orthorhombic intermetallic HfPtPd2 (Cmcm, no. 63) | PET-MAD-S 1.6 (machine-learned potential) | minimum optical phonon frequency ω_min at the Γ point (imaginary modes negative) 78.73 cm⁻¹